Ti segregated to the Ir(111)/Ru(0001) coherent interface, 1 solute per 0.77 nm², 1:1 surface unit cell match, twist angle 0°, Ru strain 0.5% and 0.5% by RPBE (remark: not checked against measurements; an idealized interface, with no sites tried inside the Ru) -> solute segregation energy to the lowest-energy site from a substitutional site in bulk Ir (negative if bound) 0.14 eV